Computed values

We ran rev-vdW-DF2 on the MoI4 adsorbate on a Mo/Si-terminated (110) slab of tetragonal MoSi2 and found that its shortest Mo–Si bond length between adsorbate and surface is 2.50 Å, its nearest-neighbour distance from adsorbate Mo to surface Mo is 3.15 Å, its shortest I–Mo bond length between adsorbate and surface is 2.84 Å, its shortest I–Si bond length between adsorbate and surface is 3.07 Å and its length of the longest Mo-I bond within the adsorbed species is 2.88 Å.